Simulation summary

ordered SiTe$_{0.5}$S$_{1.5}$ (#5) was studied in PBE0, where its calculated band gap equals 3.7 eV.

Within GGA-PBE, Ta$_{3}$Nb$_{2}$VN$_{6}$ (#174) is found to have a calculated band gap of 0.0 eV.

TiNbSi$_{2}$ (#47) was studied in GGA-PBE, where its calculated band gap equals 0.0 eV.

Within GGA-PBEsol, In$_{6}$GaPAs$_{6}$ (#160) is found to have a calculated band gap of 0.0 eV.

CuIr (P-6m2) was studied in GGA-PBE, where its calculated band gap equals 0.0 eV.

Within PBE0@PBE, Li2NbSbO6 (R3) is found to have a calculated band gap of 5.4 eV.

Within PBEsol+D3(BJ), Li$_{2}$Mg$_{2}$CO (#160) is found to have a calculated band gap of 0.0 eV.

As measured, unstrained Cu2ZnSnSe4 (I-4) has a band gap of 1.04 eV. Within PBE+D3, Cu2ZnSnSe4 (I-42m) (-1.5% biaxial strain in the (100) plane) is found to have a calculated band gap of 0.0 eV.

Within r2SCAN+D3(BJ), Ti2CO2 (I4/mmm) (at 6 GPa) is found to have a calculated band gap of 0.0 eV.

Within RPBE, NiFe (#221) is found to have a calculated band gap of 0.0 eV.

ordered Sn$_{0.5}$Ge$_{0.5}$Se$_{0.5}$Te$_{0.5}$ (#160) was studied in HSE06@PBE, where its calculated band gap equals 0.6 eV.

VPtTe$_{4}$ (#10) was studied in revPBE, where its calculated band gap equals 0.0 eV.